Q: What does DFT-HSE06 give for Mo$_3$PtTa$_4$ (Pmmm, No. 47)?
A: The formation energy from the elements is -0.38 eV/atom.

Q: What does WC give for AlMnSn (I4mm, No. 107) (remark: doubtful: it includes the strain energy of another functional's geometry)?
A: The formation energy from the elements is 0.01 eV/atom.

Q: What does rSCAN give for Mn$_4$NbPb (F$\bar{4}$3m, No. 216) (remark: doubtful: it includes the strain energy of another functional's geometry)?
A: The formation energy from the elements is 0.17 eV/atom.

Task: estimate the r2SCAN+rVV10 result for Ga$_5$InP$_3$Sb$_3$ (P3m1, No. 156) (remark: doubtful: it includes the strain energy of another functional's geometry).
Answer: formation energy from the elements -0.22 eV/atom